Simulation summary

* trigonal Ag1 Co2(10-10) surface (P-3m1), t_film = 4.5 Å: hybrid DFT (HSE06) total magnetic moment per atom 1.37 μ_B/atom
* tetragonal Mn1 N1 Si1 Y1(100) surface (P4/nmm), t_film = 3.6 Å: hybrid DFT (HSE06) total magnetic moment per atom 0.89 μ_B/atom